First-principles data

## Ge₂HfNi₂Pd [No. 99], neutral Ni_Hf defect, supercell of 24 atoms
PBEsol results
average outward relaxation of the first-neighbor shell around the defect: -0.066 Å
maximum atomic displacement in the host lattice: 0.191 Å

## Ga₂NbO₈Sb [No. 8], neutral V_O defect (site 8 of 8), supercell of 36 atoms
PBEsol results
average outward relaxation of the first-neighbor shell around the defect: -0.073 Å
maximum atomic displacement in the host lattice: 0.285 Å

## ordered InP₀.₇₅As₀.₂₅ [No. 38], neutral P_As defect, supercell of 32 atoms
PBEsol results
average outward relaxation of the first-neighbor shell around the defect: -0.061 Å
maximum atomic displacement in the host lattice: 0.065 Å

## ordered In₀.₅Al₀.₅N [No. 156], neutral V_In defect (site 1 of 3), supercell of 36 atoms
PBE results
average outward relaxation of the first-neighbor shell around the defect: 0.097 Å
maximum atomic displacement in the host lattice: 0.129 Å

## BaIn₂O₅Sr [No. 9], neutral V_In defect (6-fold site), supercell of 36 atoms
PBE results
average outward relaxation of the first-neighbor shell around the defect: 0.207 Å
maximum atomic displacement in the host lattice: 0.608 Å

## silicon-II, neutral V_Si defect, supercell of 32 atoms
PBEsol results
average outward relaxation of the first-neighbor shell around the defect: 0.027 Å
maximum atomic displacement in the host lattice: 0.104 Å

## AuLi₂Mg₃ [No. 164], neutral Li_Mg defect (14-fold site), supercell of 36 atoms
PBEsol results
average outward relaxation of the first-neighbor shell around the defect: -0.029 Å
maximum atomic displacement in the host lattice: 0.134 Å

## coesite (silica), neutral V_O defect (site 3 of 5), supercell of 24 atoms
PBE results
average outward relaxation of the first-neighbor shell around the defect: -0.186 Å
maximum atomic displacement in the host lattice: 0.190 Å

## antiferrodistortive strontium titanate, neutral V_O defect (6-fold site), supercell of 40 atoms
PBEsol results
average outward relaxation of the first-neighbor shell around the defect: 0.142 Å
maximum atomic displacement in the host lattice: 0.170 Å

## Cd₄S₂Te₃Zn [No. 8], neutral V_Cd defect (next to 1 S and 3 Te), supercell of 30 atoms
PBE results
average outward relaxation of the first-neighbor shell around the defect: -0.304 Å
maximum atomic displacement in the host lattice: 0.370 Å

## Y2Ga2AlInN6 [P1], neutral N vacancy (site 6 of 6), 36-atom cell
PBE results
average outward relaxation of the first-neighbor shell around the defect: -0.024 Å
maximum atomic displacement in the host lattice: 0.279 Å

## wurtzite aluminum phosphide [No. 186], neutral V_Al defect, supercell of 36 atoms
PBEsol results
average outward relaxation of the first-neighbor shell around the defect: -0.090 Å
maximum atomic displacement in the host lattice: 0.102 Å